DFT results

formula & symmetry & method & result \\
\hline
Ag$_2$HgI$_3$Br & No. 8 & r2SCAN+rVV10 & energy offset between the first and second valence bands 0.00 eV \\
ZrCo$_5$P$_2$ & No. 71 & r2SCAN meta-GGA & largest sphere-integrated spin magnetisation 0.70 Bohr magnetons \\